Q: What does r²SCAN with HSE06's shift give for amorphous HfO<sub>2</sub>–ZrO<sub>2</sub>–GeO<sub>2</sub> (50 mol% HfO<sub>2</sub>, 42 mol% ZrO<sub>2</sub>, 8 mol% GeO<sub>2</sub>) (remark: a learned potential made the glass)?
A: The theoretical E<sub>Tauc</sub> is 5.21 eV and the refractive index at 633 nm is 2.108.

Task: estimate the r²SCAN with HSE06's shift result for amorphous (Al<sub>2</sub>O<sub>3</sub>)<sub>0.241</sub>(La<sub>2</sub>O<sub>3</sub>)<sub>0.219</sub>(HfO<sub>2</sub>)<sub>0.409</sub>(ZrO<sub>2</sub>)<sub>0.131</sub> (remark: a learned potential made the glass).
Answer: theoretical E<sub>Tauc</sub> 5.65 eV and refractive index at 633 nm 1.972

Q: What does r²SCAN+rVV10 give for amorphous Ta35La34Hf31 oxide (remark: a learned potential made the glass)?
A: The density ρ is 7.734 g/cm3, the modulus of elasticity is 99.0 GPa, the mean cation coordination number is 6.50, the avg. bond length is 2.215 angstrom and the formation energy E<sub>f</sub> is -3.52 eV atom⁻¹.

Q: What does r²SCAN with HSE06's shift give for amorphous Ge<sub>39</sub>P<sub>12</sub>Se<sub>27</sub>S<sub>22</sub> (at.%) (remark: a learned potential made the glass)?
A: The refractive index at 1550 nm is 3.099.

Task: estimate the DFT-r2SCAN result for amorphous Si58Na30Ba12 oxide (remark: a learned potential made the glass).
Answer: dielectric constant κ (static) 7.02

Q: What does r²SCAN+rVV10 give for amorphous Al<sub>2</sub>O<sub>3</sub>–Lu<sub>2</sub>O<sub>3</sub>–Y<sub>2</sub>O<sub>3</sub> (76 mol% Al<sub>2</sub>O<sub>3</sub>, 16 mol% Lu<sub>2</sub>O<sub>3</sub>, 8 mol% Y<sub>2</sub>O<sub>3</sub>) (remark: a learned potential made the glass)?
A: The density ρ is 4.487 g/cm3, the modulus of elasticity is 135 GPa, the mean cation coordination number is 4.95, the avg. bond length is 1.948 angstrom and the formation energy E<sub>f</sub> is -3.37 eV atom⁻¹.

Task: estimate the DFT-r2SCAN result for amorphous ZnO–SnO<sub>2</sub> (66 mol% ZnO, 34 mol% SnO<sub>2</sub>) (remark: a learned potential made the glass).
Answer: dielectric constant κ (static) 14.2

Q: What does r²SCAN with HSE06's shift give for amorphous Ti50Si22Nb15Ta13 oxide (remark: a learned potential made the glass)?
A: The theoretical E<sub>Tauc</sub> is 4.31 eV and the refractive index at 633 nm is 2.052.

Task: estimate the r²SCAN with HSE06's shift result for amorphous Zn66In25Al9 oxide (remark: a learned potential made the glass).
Answer: refractive index at 633 nm 2.049

Q: What does DFT-r2SCAN give for amorphous La53Si30Ta17 oxide (remark: a learned potential made the glass)?
A: The dielectric constant κ (static) is 16.8.

Q: What does DFT-r2SCAN give for amorphous Hf93Sr7 oxide (remark: a learned potential made the glass)?
A: The dielectric constant κ (static) is 20.9.

Task: estimate the DFT-r2SCAN result for amorphous In<sub>17</sub>Sn<sub>9</sub>As<sub>14</sub>Se<sub>60</sub> (at.%) (remark: a learned potential made the glass).
Answer: dielectric constant κ (static) 18.1

Task: estimate the r²SCAN with HSE06's shift result for amorphous (La<sub>2</sub>O<sub>3</sub>)<sub>0.299</sub>(HfO<sub>2</sub>)<sub>0.468</sub>(SiO<sub>2</sub>)<sub>0.234</sub> (remark: a learned potential made the glass).
Answer: theoretical E<sub>Tauc</sub> 5.52 eV and refractive index at 633 nm 1.979

Task: estimate the DFT-r2SCAN result for amorphous (TiO<sub>2</sub>)<sub>0.75</sub>(Al<sub>2</sub>O<sub>3</sub>)<sub>0.25</sub> (remark: a learned potential made the glass).
Answer: dielectric constant κ (static) 17.6

Task: estimate the r²SCAN with HSE06's shift result for amorphous Ge22Te65Se13 (remark: a learned potential made the glass).
Answer: refractive index at 1550 nm 4.114

Task: estimate the DFT-r2SCAN result for amorphous Si84Mg16 oxynitride with 30% N (remark: a learned potential made the glass).
Answer: dielectric constant κ (static) 6.16